Calculated properties

Within DFT (LDA), the neutral point defect V_{Mo} (site 2 of 2) in SnMoS2Se2 in P3m1, No. 156 (supercell size: 36 atoms, reference: pure elements) (remark: doubtful: it includes the strain energy of another functional's geometry) is found to have an E_form of 4.60 eV.
Within DFT-PBEsol, the neutral point defect V_{O} (site 1 of 3) in Ba2In2O5 in Ima2, No. 46 (supercell size: 36 atoms, reference: pure elements) is found to have an E_form of 3.35 eV.
The neutral point defect Al_{Ga} (6-fold site) in InGa2AlO6 in Cm, No. 8 (supercell size: 30 atoms, reference: pure elements) was studied in vdW-DF (remark: doubtful: it includes the strain energy of another functional's geometry), where its E_form equals -3.51 eV.
A neutral O vacancy in rutile GeO2 in P42/mnm (24-atom cell, Ge-rich) was studied in MACE-MPA-0 (machine-learned potential), where its E_form equals 1.79 eV.
The neutral point defect V_{Te} (next to 3 Ge) in a sheet of GeSb2Te4 (supercell size: 28 atoms, reference: pure elements) was studied in BLYP (remark: doubtful: it includes the strain energy of another functional's geometry), where its E_form equals 1.73 eV.
A neutral Mg vacancy in MgAl2 in Cmcm (36-atom cell, Al-rich) was studied in SevenNet-0 (machine-learned potential), where its E_form equals 0.43 eV.
The neutral point defect In_{Ga} in InGaSSe in P-6m2, No. 187 (supercell size: 32 atoms, reference: pure elements) was studied in rVV10, where its E_form equals 0.27 eV.
The neutral point defect V_{Sc} (site 1 of 2) in Sc4AlN5 in C2/m, No. 12 (supercell size: 30 atoms, reference: pure elements) was studied in DFT-r2SCAN (remark: doubtful: it includes the strain energy of another functional's geometry), where its E_form equals 9.91 eV.